Si dangling bond with two Si and one O back-bonds near the SiO$_2$/Si(001) interface (model 3), 0.7 Å into the Si from interface 2, total charge 0, reaction: Si-H + H′2 → Si-H′ + HH′; HISS + transition-state theory with a kT/h prefactor (remark: one path at one site in one model; the same calculation in HSE06 missed its lab check); log10 of the zero-point-corrected forward rate per second (at 125 °C) -7.1; log10 of the zero-point-corrected forward rate per second (at 400 °C) 1.3